[r2SCAN] Hf2ZrNbS8 (Pm, No. 6), neutral sulfur monovacancy (V(S)) (site 1 of 8), vs. pure elements, 24 atoms/cell (remark: doubtful: it includes the strain energy of another functional's geometry): formation energy = 3.35 eV
[HISS] Ba2SrRuO6 (R-3, No. 148), substitutional chlorine on the oxygen site (Cl(O)), site fraction 1/24 (remark: not the ground state): net spin moment of the cell = 9 μB, largest spin moment on one atom = 1.935 μB